At the DFT-LDA level, a rutile-based superlattice of TiO2 and GeO2 layered parallel to the (100) plane (2 and 2 cation planes in turn, stress-free) (remark: not checked against measurements) shows an energy with respect to 0.5 rutile TiO2 + 0.5 rutile GeO2 of 0.6 meV per formula unit.
According to HSE06 on r2SCAN+rVV10 geometries, Ge-doped rutile TiO2 (4 Ge replacing Ti in 8 formula units) (one quasi-random cell, stress-free) (remark: not checked against measurements) has an energy with respect to 0.5 rutile TiO2 + 0.5 rutile GeO2 of 72.5 meV per formula unit.